At the SevenNet-l3i5 (machine-learned potential) level, a Cd-on-Ga substitution (CdGa) in GaSc3CN in P-3m1 (1/6 substitution) shows a ΔE_sub of 0.20 eV.

At the MS-PBEl level, a Sb-on-S substitution (SbS) (site 3 of 5) in PtSn4S10 in P-3m1 (1/30 substitution) (remark: doubtful: it includes the strain energy of another functional's geometry) shows a ΔE_sub of 2.03 eV.

At the AM05 level, a Zn-on-Al substitution (ZnAl) in Al12W in Im-3 (1/24 substitution) (remark: doubtful: it includes the strain energy of another functional's geometry) shows a ΔE_sub of 0.36 eV.

According to GGA-PBEsol, a Mn-on-Cu substitution (MnCu) (3-fold site) in Cu4LaCa2Si4 in C2/m (1/12 substitution) has a ΔE_sub of 1.12 eV.

At the HSE level, a Ta-on-W substitution (Ta_W) in Cr2WV in P4/mmm (1/8 substitution) shows a ΔE_sub of 0.23 eV.

At the HSE level, a Si-on-Ga substitution (SiGa) (site 2 of 2) in Ga2In3AsSb4 in C2 (1/6 substitution) (remark: doubtful) shows a ΔE_sub of 1.68 eV.

At the r2SCAN+rVV10 level, Al on the Bi site in rhombohedral Bi₂Se₃ in R3̄m (1 in 14) shows a ΔE_sub of -0.87 eV.

According to r²SCAN, a Pb-on-Ga substitution (PbGa) in GaKPo2 in I4/mcm (1/8 substitution) has a ΔE_sub of 0.50 eV.

At the r2SCAN+rVV10 level, a La-on-Sr substitution (LaSr) in Sr-åkermanite (strontium magnesium disilicate) (1/8 substitution) shows a ΔE_sub of 1.50 eV.

According to r²SCAN, a Se-on-Cl substitution (SeCl) in BaH2O7Cl2 in C2/c (1/4 substitution) has a ΔE_sub of -1.72 eV.

At the r²SCAN level, a Ge-on-Al substitution (GeAl) in Al2Ir3Mn in P-3m1 (1/12 substitution) shows a ΔE_sub of 1.75 eV.

According to r2SCAN+SOC, Ge substituting for Ga in TiNbMoGa in P4mm (1 in 8) has a ΔE_sub of -0.06 eV.